First-principles data

r2SCAN predicts that rhombohedral AlF3 (10-10) (outermost layer F, subsurface AlF) has a calculated gap at face of 7.28 eV. r2SCAN gives a neutral aluminum-site vacancy in Ca13Al14 in No. 12 (8j site at (0.16, 0.37, 0.58), Al-rich conditions) a formation energy of 0.99 eV. r2SCAN+rVV10 predicts that BaCaAg2Sb2 (0001) in No. 164 (outermost layer half a layer of Ba, subsurface Sb) has an outer atoms move out from slab middle (Ba) of -0.38 Å. HSE06 predicts that GaAl(BO3)2 (01-12) in No. 148 (outermost layer half a layer of O, subsurface half a layer of B2O2, half a layer of O and GaAl, from the bulk band edges) has an electron affinity of 2.64 eV. HSE06 gives Ga on Si's site next to interstitial C in diamond cubic Si in Fd-3m a binding energy (positive if they attract) (Fermi level at mid-gap) of 0.59 eV, a binding energy (positive if they attract) (Fermi level at the conduction band's bottom) of 0.26 eV and a binding energy (positive if they attract) (between neutral defects) of 1.16 eV. r2SCAN gives the (001) surface of Bi2B8O15 in P-1 (ending in O over BiB2O3) an empty surface states below conduction bottom of 0.84 eV and a tensile surface stress averaged over directions of -0.6 N/m. r2SCAN with HSE06 band edges predicts that a vanadium-site vacancy in GaVO4 in No. 63 (remark: further charges may be stable) has a transition level above valence band (+2/+1) of 1.20 eV, a transition level below conduction band (+2/+1) of 3.56 eV, a transition level above valence band (+1/-1) of 2.56 eV, a transition level below conduction band (+1/-1) of 2.20 eV, a transition level above valence band (-1/-2) of 2.99 eV and a transition level below conduction band (-1/-2) of 1.77 eV. r2SCAN gives Li2Ca (100) in No. 227 (outermost layer half a layer of Li, subsurface Ca) a surface energy of 0.55 J/m². r2SCAN+rVV10 with HSE06 band edges predicts that praseodymium-site vanadium in NaPrTe2 in No. 227 (remark: 4f levels left out) has a transition level above valence band (+1/0) of 0.10 eV, a transition level below conduction band (+1/0) of 1.53 eV, a transition level above valence band (0/-1) of 0.79 eV and a transition level below conduction band (0/-1) of 0.83 eV. r2SCAN gives a statistically disordered mixed crystal of TaNb (25% Nb) in No. 229 a mean nearest neighbour distances (Ta–Ta) of 2.87 Å, a mean nearest neighbour distances (Ta–Nb) of 2.86 Å and a mean nearest neighbour distances (Nb–Nb) of 2.84 Å. r2SCAN gives TaMnGe (0001) in No. 189 (outermost layer Ta3Ge, subsurface Mn3Ge2) a work function of 4.35 eV. r2SCAN gives Na3Ca2BiO6 (001) in No. 70 (outermost layer Na, subsurface CaO2) a surface energy of 1.05 J/m². r2SCAN gives a neutral silicon-site vacancy in Ba2Si3O8 in No. 4 (under Si-rich growth conditions, 2a site at x = 0.15, y = 0.93, z = 0.89) a change of net moment of 0.0 μB. r2SCAN+rVV10 with HSE06 band edges gives hafnium-site nickel in Hf2TeS6 in No. 12 a transition level above valence band (0/-1) of 0.52 eV, a transition level below conduction band (0/-1) of 1.23 eV, a transition level above valence band (-1/-2) of 0.77 eV and a transition level below conduction band (-1/-2) of 0.98 eV. r2SCAN on a learned potential's paths gives Al migration by the interstitial mechanism in PdAl in P213 (path: the easiest) a migration barrier of 0.12 eV. r2SCAN predicts that La2NiRhGe4 (100) in No. 38 (outermost layer LaRhGe2, subsurface LaNiGe2) has a work function of 3.82 eV.